{"compound": "cubic ScFeIrRh", "space_group": "No. 216", "system": "(110) facet, 6.5 Å thick film", "method": "BEEF-vdW", "work function [eV]": 4.45}
{"compound": "bct elemental tin", "space_group": "No. 139", "system": "(001) facet, 11.8 Å thick film", "method": "MGGAC", "work function [eV]": 4.54, "measured": "Sn (I41/amd): work function = 4.3 eV (clean surface)"}
{"compound": "NiCu4", "system": "(110) thin film, approx. thickness: 8 Å, orientation: {210} (parent cubic basis), substitution: Co for outermost Cu", "method": "r²SCAN", "work function [eV]": 4.25}
{"compound": "tetragonal Sc4TiN4", "space_group": "No. 87", "system": "(100) facet, 3.5 Å thick film", "method": "HSE", "work function [eV]": 2.27}